Compound & Case & Method & Remark & Peak total electron-impact ionization cross section [Å²] & Electron energy at the peak of the ionization cross section [eV] \\
\hline
gaseous GeMe4 & name: tetramethylgermane & binary-encounter-Bethe (BEB) theory on Hartree-Fock orbitals with an ωB97M-V threshold & not checked against measurements & 15.8 & 69 \\